S in P21/c, -2.4% uniaxial strain along [001] by HSE06+D3 => longest distance from S to its first shell of neighbours 2.052 Å, mean transverse strain 0.414 %
Ag2HfSO6 in Fm-3m, at 10 GPa by r²SCAN => volume 10.0 Å³ per atom
TiCoGe in P-62m, at 2.5 GPa by GGA-PBEsol => volume 13.1 Å³ per atom
AuAg4In in Cmmm, No. 65 by PET-OMat-S (machine-learned potential) => formation energy -0.09 eV per atom
TiAlO3 in Pnma, No. 62, under biaxial strain of +3% in the (001) plane by GGA-PBEsol => net magnetic moment 0.20 μB per atom
MgHf3N in Pm-3m, No. 221 by WC => formation energy -0.71 eV per atom
GaAl6P4As3 in R3m by GGA-PBEsol => mean electron effective mass 0.32 electron masses
MnB4 in Immm, No. 71 by revTPSS => density of states within about 0.2 eV of the Fermi level 0.128 states/eV per atom, spin polarisation near the Fermi level -22.29 %, largest spin moment on one atom 0.602 μB
Ta2Fe3Ni4 in C2/m, No. 12 by SevenNet-l3i5 (machine-learned potential) => lowest optical phonon at the zone centre (negative if imaginary) 63.50 cm⁻¹
Zr2TiSn2Se10 in P3m1, -1.6% uniaxial strain along [1-100] by PET-MAD-S 1.6+D3(BJ) (machine-learned potential) => volume 24.8 Å³ per atom
Ag9Zn in P4/m, No. 83 by SevenNet-0 (machine-learned potential) => bulk modulus 88 GPa
B11 TiAu, under biaxial strain of +2% in the (001) plane by HSE => computed band gap 0.00 eV
CaNi2GeSi in P4/nmm, No. 129 by HSE => computed band gap 0.00 eV
PbO2 in I4_1/amd, No. 141 by r2SCAN+rVV10 => formation energy -0.94 eV per atom [measured: PbO2 (tetragonal, P42/mnm): formation enthalpy = -277 kJ/mol]
La3B2C2N2 in C2/m, No. 12 by GGA-PBEsol => volume 15.3 Å³ per atom
Y2AsBi in P4/mmm, No. 123 by LDA => density of states within about 0.2 eV of the Fermi level 0.117 states/eV per atom